formula & space group & system & theory & remark & result & measured \\
\hline
MgV3O6 & R3 & - & r2SCAN+rVV10 & - & total magnetic moment per atom 0.50 Bohr magnetons per atom & - \\
hexagonal CsNa$_2$Zn$_3$Sb$_3$ & P$\bar{6}$2m, hexagonal & - & HSEsol & - & total magnetic moment per atom 0.00 Bohr magnetons per atom & - \\
monoclinic antimonic oxide (Sb$_2$O$_5$) & C2/c, monoclinic & - & r2SCANh & - & calculated bandgap energy 2.31 eV & Sb2O5 (phase not stated): band gap 3.0 eV (anodic passive film on the metal) \\
orthorhombic lead aluminate (PbAl$_2$O$_4$) & Ama2, orthorhombic & - & HSE06 & - & calculated smallest direct gap 5.04 eV & - \\
monoclinic Rb$_2$BiInF$_6$ & C2/m, monoclinic & - & r2SCAN & - & volume per atom 22.1 Å³/atom & - \\
orthorhombic ThPtAl$_2$ & Cmcm, orthorhombic & spin-restricted & r2SCAN & - & ρ 9.94 g/cm3; cohesive energy E$_c$ 5.64 eV per atom; density of states at the Fermi level 0.255 per eV per atom & - \\
hexagonal SrZnSi$_2$N$_4$ & P$\bar{6}$2c, hexagonal & - & r2SCAN & - & enthalpy of formation -1.18 eV per atom & - \\
tetragonal sodium gadolinium double tungstate & I$\bar{4}$, tetragonal & - & r2SCAN+U & the magnetic order is undecided & total magnetic moment per atom 0.58 Bohr magnetons per atom & - \\
Ba2LaBiO6 & P21/c & - & PBE & - & ρ 6.85 g/cm3; decomposition energy (negative if stable) -64 meV per atom; cohesive energy E$_c$ 5.29 eV per atom & - \\
cubic LiCu$_3$ZrS$_4$ & P$\bar{4}$3m, cubic & - & HSE06 & - & calculated bandgap energy 3.06 eV & - \\
NaBe4As3 & P4/mmm & - & PBE & - & volume per atom 16.5 Å³/atom & - \\
monoclinic potassium trichlorogermanate (KGeCl$_3$) & P2$_1$/m, monoclinic & gap: G0W0, wavelength: 589, thickness: 500 & r2SCAN with independent particles and G0W0's gap & - & variation of the optical absorption onset with polarisation 0.16 eV; α(589 nm) 0.00 per μm; ion-clamped dielectric constant within the independent-particle approximation (IPA) 2.90; constringence 38.4 & - \\
tetragonal anhydrous calcium sulfate (CaSO$_4$) & I4$_1$/amd, tetragonal & - & evGW0 & - & calculated bandgap energy 10.22 eV & - \\
orthorhombic Mn$_4$FeOs & Cmmm, orthorhombic & - & r2SCAN & - & enthalpy of formation -0.01 eV per atom & - \\
cubic Rb$_2$LiInF$_6$ & Fm$\bar{3}$m, cubic & - & r2SCAN & - & total magnetic moment per atom 0.00 Bohr magnetons per atom & - \\
tetragonal AgFeBr$_4$ & P$\bar{4}$2c, tetragonal & - & r2SCAN+U & - & volume per atom 33.8 Å³/atom & - \\
orthorhombic LaTe$_2$S & Cmcm, orthorhombic & - & rev-vdW-DF2 & - & enthalpy of formation -1.34 eV per atom & - \\
Be6As3P & P42/nmc & - & diffusion Monte Carlo on cohesion (with LDA's fixed nodes, against r2SCAN+rVV10) & - & ΔE$_{coh}$ (DMC − DFT) -0.43 eV per atom & - \\
triclinic Sr$_2$Sc$_2$B$_2$O$_5$(BO$_3$)$_2$ & P$\bar{1}$, triclinic & - & HSE06 & - & calculated bandgap energy 6.47 eV & - \\
tetragonal Be$_2$SeS & I$\bar{4}$2d, tetragonal & - & r2SCAN+rVV10 & - & total magnetic moment per atom 0.00 Bohr magnetons per atom & - \\
hexagonal Hf$_6$SnBAs & P$\bar{6}$, hexagonal & - & r2SCAN & - & modulus of rigidity 91 GPa; elastic modulus (E) 225 GPa & - \\
hexagonal Be$_2$BCN & P6$_3$/mmc, hexagonal & - & HSE06 & - & enthalpy of formation -0.66 eV per atom & - \\
LuSF & P4/nmm & - & G0W0 with spin-orbit coupling & - & calculated bandgap energy 2.88 eV & - \\
tetragonal UCo$_4$B$_4$ & P4$_2$/nmc, tetragonal & - & r2SCAN & - & total magnetic moment per atom 0.00 Bohr magnetons per atom & - \\